Simulation summary

Compound; System; Theory; Remark; Result
non-crystalline Al2O3 on (001)-oriented In2O3 in the bixbyite structure; "O atom (bonded to 4 Al at 1.78 to 2.11 Å; 5.4 Å into the amorphous Al2O3 from the interface) in a stack"; PBEsol ΔSCF on HSE06 geometries; "atoms' shifts narrowly missed their lab check; one small model of the interface; includes this model's interface dipole"; "core-level O 1s binding-energy shift (relative to the mean line inside the bixbyite In2O3) 0.92 eV; initial-state part of the O 1s shift (relative to the mean line inside the bixbyite In2O3) -0.29 eV; final-state (screening) part of the O 1s shift (relative to the mean line inside the bixbyite In2O3) 1.21 eV"
gas-phase reaction AlCl2(NMe2) → AlHCl2 + MeN=CH2; -; transition-state theory on r²SCAN-D4//PBE0-D3(BJ); "not checked against measurements; the saddle lies below the separated products"; "log10 of the high-pressure-limit rate constant in s⁻¹ at 200 °C -3.2; log10 of the high-pressure-limit rate constant in s⁻¹ at 300 °C -0.3; log10 of the high-pressure-limit rate constant in s⁻¹ at 400 °C 1.8"
diamond cubic Si; vacancy–Al defect pair (V(Si)–Al(Si)), charge 0, spin 1/2, about C2h symmetry, nucleus: Si with 3 Si at 2.35 to 2.40 Å and 1 Al at 2.78 Å, 3.69 Å from the atom with the most spin, mean of 4 alike; PBEsol on HSE06 geometries; "sensitive to the k-mesh; rough, as it's sensitive to the k-mesh; the isotropic part lacks core polarization"; "isotropic hyperfine constant a(²⁹Si) -34.7 MHz; ²⁹Si anisotropic HFCC A_aniso (A∥ = A_iso + 2A_aniso) -4.73 MHz"
SiN(CH3)2_ad → N(CH3)2_ad + Si_ad on Si-terminated CoSi2 (111); -; rev-vdW-DF2; the saddle has no imaginary mode on a rigid slab; "N-Si bond length in the transition state (breaking bond) 3.06 Å; q_Bader(ads) at the TS -0.44 e; zero-point vibrational energy correction to the forward reaction barrier -0.04 eV"